Computed values

r²SCAN predicts that triclinic GaTlAg2SSe3 [P1] has a formation energy of -0.41 eV/atom. BLYP predicts that LaIrPt [P-6m2] (on the lattice of LaIrNi) has a density of electronic states g(E) within roughly 0.2 eV on either side of the Fermi level of 0.429 states/eV per atom and a Fermi velocity averaged over the Fermi surface of 2.369 10⁵ m/s. PET-OMat-S (machine-learned potential) predicts that tetragonal Al3RhNiNb [I4/mmm] has a modulus of rigidity (Hill average) of 65.60 GPa, a polycrystalline Young's modulus (Hill) of 173.1 GPa, a highest Γ-point phonon frequency of the simulation cell of 347.1 1/cm, a mixing enthalpy with respect to P4/mmm NbNi2Al3 and P4/mmm NbRh2Al3 of 23.71 meV atom⁻¹, a ν (Hill average) of 0.319 and an isotropic aggregate VP of 6.145 km/s. r2SCAN+SOC predicts that rhombohedral CuLaO3 (-1.2% [0001] uniaxial strain) has a calculated band gap Eg of 0.00 eV. SevenNet-l3i5 (machine-learned potential) gives In2GaAl3N6 [P31m] a formation energy of -0.71 eV/atom. PET-OMat-S (machine-learned potential) predicts that Al2TeS [R3m] (remark: doubtful: it relaxed to a cell whose proportions differ from the given one's by over 8%) has a volume of 23.8 Å3/atom. GGA-PBEsol predicts that cubic PtSi [Pm-3m] (keeping the RuSi lattice) has a density of electronic states g(E) within roughly 0.2 eV on either side of the Fermi level of 0.262 states/eV per atom and a Fermi velocity averaged over the Fermi surface of 11.25 10⁵ m/s. HSE gives orthorhombic ordered Mg0.5Cd0.5Se0.25Te0.75 [Amm2] a calculated minimum direct energy gap of 2.039 eV. DFT-LDA predicts that 4H-Au [P63/mmc] (started as P63/mmc) has a calculated band gap Eg of 0.00 eV. In experiments on Au (Fm-3m), the band gap is 0 eV (a metal, no gap). LDA+U predicts that tetragonal NbGaO4 [I-4] (remark: doubtful) has a direction-averaged hole mass mh (harmonic mean) of 3.191 m_e. HSE predicts that monoclinic ordered Sn0.25Si0.75 [Cm] has a volume of 23.3 Å3/atom. HSE predicts that ZrNbMo [I4mm] has a density of electronic states g(E) within roughly 0.2 eV on either side of the Fermi level of 0.954 states/eV per atom and a Fermi velocity averaged over the Fermi surface of 3.902 10⁵ m/s. r²SCAN predicts that chalcopyrite CdSiAs2 ((100)-plane biaxial strain: -1%) has a volume of 23.7 Å3/atom. r2SCAN+rVV10 predicts that monoclinic Hg6SeSTe4 [C2] has a formation energy of -0.18 eV/atom. r2SCAN+D3(BJ)-ATM gives tetragonal ScK2F5 [P4/mmm] a static dielectric constant of 10.7. WC gives tetragonal Sn2Ni5MnN2 [I4/mmm] (remark: doubtful: it includes the strain energy of another functional's geometry) a mixing enthalpy with respect to Pm-3m Mn3SnN and Pm-3m Ni3SnN of -48.61 meV atom⁻¹. GGA-PBEsol gives tetragonal In2TiSc5N2 [I4/mmm] a density of electronic states g(E) within roughly 0.4 eV on either side of the Fermi level of 0.523 states/eV per atom and a mixing enthalpy with respect to Pm-3m Ti3InN and Pm-3m Sc3InN of 17.82 meV atom⁻¹. GAM gives hexagonal ZnMg2BN3 [P63/mmc] a lowest optical phonon frequency at Γ (imaginary shown as negative) of 103.9 1/cm. r2SCAN+rVV10 gives orthorhombic ordered NbAs0.125P0.875 [Cmm2] (P = 12 GPa) a density of electronic states g(E) within roughly 0.4 eV on either side of the Fermi level of 0.197 states/eV per atom. r2SCAN-L predicts that rhombohedral Au3Sr2Ge [R-3m] ((0001)-plane biaxial strain: +1.5%) (remark: doubtful) has a ΔE vs. the undeformed cell of 2.845 meV atom⁻¹. GGA-PBEsol gives trigonal Ta2CaBa3O9 [P-3m1] (remark: doubtful: two programs disagree under PBEsol) a static dielectric constant of 72.9. As measured, Ta2CaBa3O9 (P-3m1) has a static permittivity of 30 (perovskite, ceramic, at 7 GHz). HSEsol predicts that antiperovskite ZnCo3C (remark: doubtful) has a volume of 10.1 Å3/atom. r²SCAN gives SnSiGe2 [P3m1] (remark: without LO-TO splitting) a maximum zone-center phonon frequency (no LO-TO splitting) of 390 1/cm. r2SCAN+D3(BJ) predicts that tetragonal ordered Al0.5Ga0.5AsO4 [I-4m2] has a mean electronic dielectric constant ε∞ of 3.693, an isotropically averaged refractive index n(λ → ∞) of 1.922 and a linear birefringence (e-ray index minus o-ray index) of 0.155.